Computed values

## orthorhombic VMnIrRh (Pmmm, #47), (001) in-plane biaxial strain of +3%
optB88-vdW results
remark: doubtful
near-Fermi-level density of states (DOS, window half-width ≈ 0.2 eV): 0.916 states/eV per atom
⟨vF⟩: 3.991 10⁵ m/s
spin polarisation in the vicinity of the Fermi level: -25.65 %
maximum spin magnetic moment on a single atom: 2.285 Bohr magnetons

## Rh2Ni (P-3m1)
DFT (PBEsol) results
ρ: 11.61 g/cc
nearest-neighbor distance averaged over all atoms: 2.553 angstrom
lattice constant a: 2.634 angstrom
c lattice constant: 6.295 angstrom
mean bond length between the Ni site and its 12 nearest neighbours: 2.593 angstrom

## Ba2Zn2Sn (C2/c)
SevenNet-0 (machine-learned potential) results
lowest optical phonon frequency at Γ (imaginary shown as negative): 18.71 1/cm

## monoclinic LaInCl₆ (C2/c, #15)
HSE06+D3(BJ) results
calculated Eg^dir: 4.904 eV

## monoclinic C₁₆H₂₄Br₄CuN₂ (C2, #5), using the C₁₆H₂₄Cl₄CuN₂ cell parameters
N12 results
net magnetization: 0.02 μB/atom

## monoclinic Co₂Pt₃Ni₃ (Cm, #8)
EAM (force field) results
G_VRH: 57.38 GPa
Young's modulus (Voigt–Reuss–Hill average): 156.5 GPa
isotropic Poisson ratio (VRH): 0.364
polycrystalline longitudinal elastic wave velocity vl: 4.275 km/s
transverse acoustic velocity vT in polycrystalline form: 1.976 km/s
Debye temperature from elastic constants: 286.1 K

## CoPt7 (Fm-3m)
DFT-LDA results
remark: doubtful: it includes the strain energy of another functional's geometry
enthalpy of formation: 0.01 eV atom⁻¹

## In2AlGaSe4 (P1), +1.6% biaxial strain in the (010) plane
TM results
calculated Eg^dir: 0.979 eV

## AgNa2AsS4 (Pmn21)
r2SCAN meta-GGA results
enthalpy of formation: -0.64 eV atom⁻¹

## trigonal La₂InGaC₂O₂ (P3m1, #156)
r2SCAN meta-GGA results
lowest optical phonon frequency at Γ (imaginary shown as negative): 68.07 1/cm

## orthorhombic GeSi₃O₈ (Cmmm, #65), using the SnSi₃O₈ cell parameters
DFT (PBEsol) results
εs: 16.0

## orthorhombic La₄Au₃Pb (Pmm2, #25)
r²SCAN+SOC results
enthalpy of formation: -0.86 eV atom⁻¹

## rhombohedral NaCrTe₂ (R3̄m, #166)
HSE06 hybrid DFT results
maximum spin magnetic moment on a single atom: 3.439 Bohr magnetons

## cubic KBaAs (F4̄3m, #216)
HSE06 hybrid DFT results
ρ: 3.504 g/cc
nearest-neighbor distance averaged over all atoms: 3.382 angstrom
lattice constant a: 7.811 angstrom
mean bond length between the As site and its 8 nearest neighbours: 3.382 angstrom

## ZrPt4Au4 (I4/mmm)
DFT (PBEsol) results
volume per atom: 16.3 Å3/atom

## Pt2CuAl4 (R-3m)
vdW-DF results
remark: doubtful: it includes the strain energy of another functional's geometry
enthalpy of formation: -0.78 eV atom⁻¹

## Au5In2Sn2 (P-3m1), at 1 GPa
BEEF-vdW results
volume per atom: 23.5 Å3/atom

## cubic Fe₇Al (Fm3̄m, #225)
PET-OMat-S (machine-learned potential) results
remark: without LO-TO splitting
highest optical phonon frequency at Γ: 367 1/cm

## Ta2FeSi2 (P4/mbm), at 4 GPa
r2SCAN meta-GGA results
ΔV/V: -1.665 %

## ScIn2S4 (Imma)
MACE-MPA-0 (machine-learned potential) results
enthalpy of formation: -0.98 eV atom⁻¹

## rhombohedral CrB₂ (R3̄m, #166)
LDA (VWN) results
near-Fermi-level density of states (DOS, window half-width ≈ 0.2 eV): 0.416 states/eV per atom

## monoclinic C₄H₄O₂ (P2₁, #4), (001) biaxial strain, ε∥ = +3%, ε⊥ = 0
G0W0+BSE results
binding energy of the first direct exciton: 3.071 eV
lowest bright exciton energy: 5.379 eV
refractive index at 589 nm including excitonic effects: 1.563

## tetragonal Au₅Zn₃ (P4/mmm, #123), (001) in-plane biaxial strain of +0.5%
PET-MAD-S 1.6 (machine-learned potential) results
strain energy Es: 0.127 meV/atom
mean in-plane stress σ∥ (positive = tensile): 0.255 GPa

## tetragonal Rh₂ZnNiBi₈ (I4/mmm, #139)
PET-OMat-S (machine-learned potential) results
enthalpy of formation: -0.04 eV atom⁻¹